Computed values

| Compound | System | Theory | Energy of the next electron configuration found above the lowest at 0.5 Å separation [eV] | Energy of the next electron configuration found above the lowest at 0.8 Å separation [eV] | Energy of the next electron configuration found above the lowest at 0.9 Å separation [eV] | Energy of the next electron configuration found above the lowest at 1 Å separation [eV] | Energy of the next electron configuration found above the lowest at 1.1 Å separation [eV] | Energy of the next electron configuration found above the lowest at 1.2 Å separation [eV] |
|---|---|---|---|---|---|---|---|---|
| isolated neutral Mg–Cu atom pair | lowest-lying electronic state obtained | scalar-relativistic r2SCAN | 0.51 | 0.25 | 0.46 | 0.20 | 0.11 | 0.36 |